compound  method  remark  activation energy for migration of the Cr–vacancy pair on Au sites along [1-10] [eV]  activation energy for migration of the Cr–vacancy pair on Au sites along [11-4] [eV]
Cr diffusion in the Σ9 symmetric tilt grain boundary of fcc Au with (221) boundary plane and [1-10] tilt axis  RPBE  the same calculation in r2SCAN missed its lab check  0.60  0.67